formula; space group; functional; net magnetic moment [μB per atom]
MnIr; Pmma; r2SCAN; 0.00
Fe5In; P-3m1; MS2; 2.08